First-principles data

| compound | symmetry | method | remark | result |
|---|---|---|---|---|
| Zn3S2Se | P31m | TASK | - | calculated minimum vertical band gap 3.478 eV |
| GeNb2GaSb2 | P-4m2 | r²SCAN | without LO-TO splitting | highest Γ-point phonon frequency 243 cm^-1 |
| Sr2TeH2 | I4/mmm | GGA-PBEsol | - | ΔH_f -1.1 eV atom⁻¹ |
| ScHf3Ta2 | P-62m | rMS-RPBEl | - | density of states within about 0.2 eV of the Fermi energy 1.186 states/eV per atom |